HSE06-D3(BJ)//r2SCAN+rVV10 with a CCSD(T) cluster correction predicts that the etch step (*O)GeF3 + H2O(g) → *OH + GeF3(OH)(g) (H2O breaking the last Ge-O back bond; once the site has reacted with 2 HF; Ge in place of the reacting Si atom; the site also has a dative bond to *OH) on α-cristobalite SiO2(101) surface with 4.9 single silanols/nm² (1.63 nm² surface cell) (remark: r2SCAN+rVV10 missed its lab check on barriers) has an activation barrier (from the adsorbed state) of 1.18 eV, a transition-state energy (relative to the separated reactants) of 0.46 eV, a reverse barrier (from the adsorbed products) of 1.09 eV and an overall barrier (largest rise from any state to a later one, desorption included) of 1.18 eV.